Computed values

Ge7S3SeTe3 in P1, #1, neutral Se antisite on the S site (Se_S) (site 2 of 3), vs. pure elements, 70 atoms/cell by optB88-vdW (remark: doubtful: it includes the strain energy of another functional's geometry) -> defect formation energy 0.3 eV
CaMg2Rh in Pnma, #62, neutral Ca vacancy (V_Ca), vs. pure elements, 32 atoms/cell by PBEsol -> defect formation energy 2.2 eV
CaZn4Si3 in P4/mmm, #123, neutral interstitial Si (Si_i), vs. pure elements, 32 atoms/cell by HSE06 (remark: doubtful: it includes the strain energy of another functional's geometry) -> defect formation energy 3.0 eV
SrAg4Ge2 in P2/m, neutral Ge vacancy, 28-atom cell, from the pure elements by r2SCAN -> defect formation energy 0.9 eV